DFT results

DFT-r2SCAN gives HoNiAl (P6̄2m) a density of 7.87 g/cm3, an energy above the convex hull of competing phases of 9 meV atom⁻¹ and a density of states at the Fermi level of 0.75 per eV per atom.
When Sr2SiO4 (orthorhombic, Pnma) is measured, the density is 4.5 g/cm³ (298 K). DFT-r2SCAN gives Sr₂SiO₄ (P3̄m1) a density of 3.86 g/cm3, an energy above the convex hull of competing phases of 187 meV atom⁻¹ and an E_coh of 5.91 eV per atom.
DFT-r2SCAN gives Ni3Sn-type Mn₃Sn a density of 7.13 g/cm3, an energy above the convex hull of competing phases of 17 meV atom⁻¹, an E_coh of 3.28 eV per atom and a density of states at the Fermi level of 0.73 per eV per atom.
r2SCAN+rVV10 predicts that SiP₄Se₈ (F4̄3m) has a density of 4.31 g/cm3, an energy above the convex hull of competing phases of 132 meV atom⁻¹ and an E_coh of 3.16 eV per atom.
DFT-r2SCAN predicts that Li3AlF6 (Pna21) has a density of 2.87 g/cm3, an energy above the convex hull of competing phases of -21 meV atom⁻¹ and an E_coh of 4.83 eV per atom.
DFT-r2SCAN gives antiperovskite Cr₃AsN a density of 6.83 g/cm3, an energy above the convex hull of competing phases of 137 meV atom⁻¹, an E_coh of 3.99 eV per atom and a density of states at the Fermi level of 0.53 per eV per atom.
DFT-r2SCAN predicts that Rb₂KAlO₃ (C2/m) has a density of 3.61 g/cm3, an energy above the convex hull of competing phases of 4 meV atom⁻¹ and an E_coh of 4.19 eV per atom.
r2SCAN+rVV10 predicts that Ag2HgGeSe3S (Cm) has a density of 6.30 g/cm3, an energy above the convex hull of competing phases of 24 meV atom⁻¹ and an E_coh of 3.02 eV per atom.
DFT-r2SCAN gives wurtzite-derived Mg₂PN₃ a density of 3.12 g/cm3, an energy above the convex hull of competing phases of -244 meV atom⁻¹ and an E_coh of 4.65 eV per atom.
DFT-r2SCAN predicts that Ba3Ti2O7 (Fmm2) has a density of 5.95 g/cm3, an energy above the convex hull of competing phases of 6 meV atom⁻¹ and an E_coh of 6.27 eV per atom.
DFT-r2SCAN predicts that TiPdSi (Pnma) has a density of 6.87 g/cm3, an energy above the convex hull of competing phases of -92 meV atom⁻¹, an E_coh of 5.35 eV per atom and a density of states at the Fermi level of 0.13 per eV per atom.
DFT-r2SCAN predicts that Ti3Co2Ga3 (P-62m) has a density of 6.84 g/cm3, an energy above the convex hull of competing phases of 42 meV atom⁻¹, an E_coh of 4.47 eV per atom and a density of states at the Fermi level of 0.45 per eV per atom.